1. Fe at the Σ19 (116) symmetric tilt grain boundary about [1-10] in bcc Mo, 0.61 nm² per solute atom: r²SCAN (remark: this method missed its lab check) solute segregation energy to the lowest-energy site from a substitutional site in bulk Mo (negative if bound) -1.01 eV